DFT results

With BEEF-vdW, we obtain for GaGe₂Ni₈SiSr₄ [Pm, #6] (remark: doubtful: it includes the strain energy of another functional's geometry) a Sr₂Ni₄GaGe–Sr₂Ni₄SiGe mixing energy (P21/m endmembers as reference) of -0.289 meV atom⁻¹.